{"compound": "YRuIn3", "space_group": "Pm-3m", "method": "r2SCAN", "enthalpy of formation [eV atom⁻¹]": -0.42}
{"compound": "Ca2PdCu", "space_group": "P21/m", "method": "r2SCAN", "resistivity × MFP, worst axis [×10⁻¹⁶ Ω m²]": 29.3}
{"compound": "K3(CO3)2", "space_group": "Pnnm", "method": "r2SCAN", "second-order elastic constant C44 [GPa]": 2.8, "second-order elastic constant C55 [GPa]": 11.7, "second-order elastic constant C66 [GPa]": 12.8}
{"compound": "K4SrSi3O9", "space_group": "Ama2", "method": "r2SCAN", "energy above the hull (EAH) [meV/atom]": 0.0, "crystal binding energy relative to isolated atoms [eV atom⁻¹]": 5.40, "crystallographic density D_x [g/cm^3]": 3.01}
{"compound": "K3NbF8", "space_group": "P6_3mc", "method": "r2SCAN + SOC", "spin splitting ΔE_VB [meV]": 0.00, "conduction-band spin splitting Δ_c [meV]": 0.00}
{"compound": "NaLa6OsI12", "space_group": "R-3", "method": "r2SCAN+rVV10", "bandgap pressure coefficient α_P [meV/GPa]": -18.5, "calculated dE_g/d ln V [eV]": 0.32, "calculated hydrostatic deformation potential of the lowest direct gap (dE/d ln V) [eV]": 0.20, "logarithmic volume derivative of the magnetic moment": 0.28, "bulk modulus −V(∂P/∂V) [GPa]": 17.3}
{"compound": "V2PdGa", "space_group": "P4/mmm", "method": "r2SCAN", "magnetic moment per atom [μB/atom]": 0.00}
{"compound": "Ca2Zn6Ga", "space_group": "P-3m1", "method": "r2SCAN", "unscreened plasma frequency [eV]": 5.19, "Fermi velocity v_F (rms) [×10⁵ m/s]": 7.46, "figure of merit ρ_0λ [×10⁻¹⁶ Ω m²]": 14.7, "lowest plasma frequency ω_p [eV]": 5.01, "plasma frequency along the direction where it is highest [eV]": 5.53, "figure of merit ρλ along the optimal transport axis [×10⁻¹⁶ Ω m²]": 13.2}
{"compound": "MgNiCo5O12", "space_group": "P1", "method": "r2SCAN+U+rVV10", "m_e* [m0]": 13.00}
{"compound": "TaWMo2", "space_group": "Immm", "method": "r2SCAN", "g(E_F) [per eV per atom]": 0.38}
{"compound": "Pd9Al2Sb", "space_group": "P4/mmm", "method": "r2SCAN", "Al-site V_zz [×10²¹ V/m²]": -0.04, "Sb-site V_zz [×10²¹ V/m²]": 4.18, "η_Q(Sb)": 0.00, "magnitude of the Sb quadrupole coupling constant [MHz]": 54.9, "max. NQR freq. (Sb) [MHz]": 16.5}
{"compound": "CsLiPaTe3", "space_group": "P2_1/m", "method": "r2SCAN+rVV10", "calculated lowest direct bandgap [eV]": 0.76, "calculated band gap with SOC [eV]": 0.58}